DFT results

crystal & symmetry & functional & B0 [GPa] \\
\hline
Au2In3 & P-3m1 & MACE-MPA-0 (machine-learned potential) & 45 \\
WGe2 & I4/mmm & GGA-PBEsol & 192 \\
AuO3Se & P-1 & rVV10 & 27 \\
Pd3Si & C2/m & PET-MAD-S 1.6 (machine-learned potential) & 149 \\
Au2BaO2Se2Sn & C2 & GGA-PBEsol & 14 \\
BeP2Rb4 & R-3m & GGA-PBEsol & 17 \\
BBr2MgNaO3Zn & R3 & PBE0 & 34 \\
AlC2W2Zr3 & P3m1 & SevenNet-0 (machine-learned potential) & 163 \\